When the indium telluride In2Te [R-3m, no. 166] (at 2 GPa) is calculated with HISS+SOC, the density of states within about 0.2 eV of the Fermi level is 0.319 states/eV per atom.
We ran DFT (r2SCAN) on Y2CuIn [Fm-3m] and found that its density of states within about 0.2 eV of the Fermi level is 0.642 states/eV per atom, its mean Fermi velocity is 3.127 10⁵ m/s, its shear modulus (Hill average) is 32.83 GPa, its Young's modulus (Hill average) is 84.74 GPa, its elastic constant C11 is 100.8 GPa and its elastic constant C12 is 50.84 GPa.
When the Ba-Sr-Cu-Ag compound BaSrCuAg [F-43m, no. 216] is calculated with DFT (r2SCAN), the density of states within about 0.2 eV of the Fermi level is 0.749 states/eV per atom, the mean Fermi velocity is 4.921 10⁵ m/s, the Drude plasma energy (mean over directions) is 4.327 eV and the resistivity times mean free path, ρλ (mean over directions) is 14.17 10⁻¹⁶ Ω m².
We ran LDA (VWN) on the Nb-Pt compound NbPt [P2/m, no. 10] (on the lattice of NbCu) and found that its density of states within about 0.2 eV of the Fermi level is 0.521 states/eV per atom.
We ran rVV10 on ZrSnS3Te [P3m1, no. 156] and found that its density of states within about 0.2 eV of the Fermi level is 0.391 states/eV per atom.
We ran SOGGA11 on Si2C (disilicon carbide) [I-4m2, no. 119] and found that its density of states within about 0.2 eV of the Fermi level is 0.237 states/eV per atom.
We ran SOGGA on the Cu-Ag compound CuAg [P6/mmm, no. 191] (on the lattice of CuIn) and found that its density of states within about 0.2 eV of the Fermi level is 0.324 states/eV per atom.
We ran r2SCAN+rVV10 on the Ti-In compound Ti3In [Pm-3m, no. 221] and found that its density of states within about 0.2 eV of the Fermi level is 1.013 states/eV per atom.